Calculated properties

| Crystal | Symmetry | Case | Theory | Remark | Result |
|---|---|---|---|---|---|
| Hf₂CoNi₂Si₄ | #44 | at p = 10 GPa | PBE | - | distance from cobalt to the furthest atom in its first coordination sphere 2.815 Å; ΔV/V0 -10.99 % |
| K₂CoI₄ | #11 | biaxial ε∥ = -0.8%, (001) plane | PBEsol | - | distance from cobalt to the furthest atom in its first coordination sphere 2.539 Å; out-of-plane strain ε⊥ for the (001) orientation 0.862 % |
| MnCoNi2 | Pmmm | -3.6% uniaxial strain along [100] | PBEsol | - | distance from cobalt to the furthest atom in its first coordination sphere 2.463 Å; strain averaged over the two transverse directions 0.847 % |
| Na₂CoSnO₄ | #12 | biaxial ε∥ = +1%, (001) plane | r2SCAN | - | distance from cobalt to the furthest atom in its first coordination sphere 2.198 Å; out-of-plane strain ε⊥ for the (001) orientation -0.605 % |
| W₂Rh₃Co₃ | #38 | under uniaxial strain of +1% in the [001] direction | PBEsol | - | distance from cobalt to the furthest atom in its first coordination sphere 2.761 Å; strain averaged over the two transverse directions -0.268 % |
| Co₃Ni₂Si₁₀ | #12 | under uniaxial strain of -1% in the [100] direction | r2SCAN | - | distance from cobalt to the furthest atom in its first coordination sphere 2.319 Å; strain averaged over the two transverse directions 0.275 % |
| Fe8Co5Ni3 | P2/m | -1.6% biaxial strain in the (001) plane | PBE | - | distance from cobalt to the furthest atom in its first coordination sphere 3.020 Å; out-of-plane strain ε⊥ for the (001) orientation 2.095 % |
| CoTiNi2Ge4 | Pm | +3% biaxial strain in the (100) plane | PBEsol | doubtful | distance from cobalt to the furthest atom in its first coordination sphere 3.049 Å |
| CoAs₂ | #58 | under uniaxial strain of -1% in the [100] direction | PBE | - | distance from cobalt to the furthest atom in its first coordination sphere 2.369 Å; strain averaged over the two transverse directions 0.392 % |
| CoMnAs₂ | #31 | - | PBE | - | distance from cobalt to the furthest atom in its first coordination sphere 2.922 Å |
| Fe₂CoNi | #47 | under uniaxial strain of -1% in the [010] direction | PBEsol | - | distance from cobalt to the furthest atom in its first coordination sphere 2.515 Å |
| Fe₇Co₆Ni | #10 | biaxial ε∥ = +1%, (001) plane | PBE | - | distance from cobalt to the furthest atom in its first coordination sphere 2.490 Å; out-of-plane strain ε⊥ for the (001) orientation -1.033 % |
| CoAu₂CuSn₄ | #10 | under uniaxial strain of -0.75% in the [001] direction | r2SCAN | - | distance from cobalt to the furthest atom in its first coordination sphere 2.657 Å; strain averaged over the two transverse directions 0.260 % |
| CoNi₅Al₆ | #10 | biaxial ε∥ = -0.8%, (001) plane | PBE | - | distance from cobalt to the furthest atom in its first coordination sphere 2.487 Å; out-of-plane strain ε⊥ for the (001) orientation 0.971 % |
| Fe₄Co | #69 | under uniaxial strain of -2% in the [010] direction | PBE | - | distance from cobalt to the furthest atom in its first coordination sphere 2.460 Å; strain averaged over the two transverse directions 0.596 % |
| MnFePtCo₅ | #47 | - | PBEsol | - | distance from cobalt to the furthest atom in its first coordination sphere 2.633 Å |
| Co2Cu2Al | Imm2 | -1.5% uniaxial strain along [100] | PBEsol | - | distance from cobalt to the furthest atom in its first coordination sphere 2.708 Å |
| Ru₃Co₅ | #25 | biaxial ε∥ = -1.5%, (010) plane | LDA | - | distance from cobalt to the furthest atom in its first coordination sphere 2.600 Å; out-of-plane strain ε⊥ for the (010) orientation 0.994 % |
| Co₄B₃ | #15 | under uniaxial strain of -0.5% in the [100] direction | PBEsol | - | distance from cobalt to the furthest atom in its first coordination sphere 2.223 Å; strain averaged over the two transverse directions 0.185 % |
| Fe₇Co | #12 | under uniaxial strain of +1.5% in the [001] direction | PBE | - | distance from cobalt to the furthest atom in its first coordination sphere 2.499 Å; strain averaged over the two transverse directions -0.374 % |
| Fe₃CoPd₄Ni₄ | #25 | biaxial ε∥ = -1.6%, (001) plane | PBEsol | - | distance from cobalt to the furthest atom in its first coordination sphere 2.567 Å; out-of-plane strain ε⊥ for the (001) orientation 1.705 % |
| monoclinic CoSb₂ | - | under uniaxial strain of -1.2% in the [100] direction | PBEsol | - | distance from cobalt to the furthest atom in its first coordination sphere 2.573 Å; strain averaged over the two transverse directions 0.354 % |
| FeCoB | #69 | biaxial ε∥ = -0.8%, (100) plane | PBEsol | - | distance from cobalt to the furthest atom in its first coordination sphere 2.644 Å; out-of-plane strain ε⊥ for the (100) orientation 0.733 % |
| CoAu₂Ag | #12 | under uniaxial strain of -0.8% in the [100] direction | PBEsol | - | distance from cobalt to the furthest atom in its first coordination sphere 2.863 Å; strain averaged over the two transverse directions 0.324 % |
| Ti2NbCo8Cu | Pmm2 | - | r2SCAN | - | distance from cobalt to the furthest atom in its first coordination sphere 2.739 Å |
| ScZrCo₂In | #65 | - | LDA | - | distance from cobalt to the furthest atom in its first coordination sphere 2.783 Å |
| FeCoPdAu | Pmmm | - | PBEsol | - | distance from cobalt to the furthest atom in its first coordination sphere 2.691 Å |
| Co3NiSi8 | Cmmm | -1.5% biaxial strain in the (001) plane | PBEsol | - | distance from cobalt to the furthest atom in its first coordination sphere 2.298 Å; out-of-plane strain ε⊥ for the (001) orientation 1.335 % |
| RhCo3 | Cmmm | +1.6% biaxial strain in the (010) plane | PBE | - | distance from cobalt to the furthest atom in its first coordination sphere 2.627 Å; out-of-plane strain ε⊥ for the (010) orientation -2.007 % |
| Fe₅Co₂Pd₂Ni | #38 | under uniaxial strain of +2% in the [100] direction | PBEsol | - | distance from cobalt to the furthest atom in its first coordination sphere 2.839 Å; strain averaged over the two transverse directions -0.721 % |
| CaMgCo₂Al₈ | #65 | - | PBE | - | distance from cobalt to the furthest atom in its first coordination sphere 2.541 Å |
| FeCo₃Ni | #8 | biaxial ε∥ = -2.25%, (001) plane | PBEsol | - | distance from cobalt to the furthest atom in its first coordination sphere 2.513 Å; out-of-plane strain ε⊥ for the (001) orientation 2.375 % |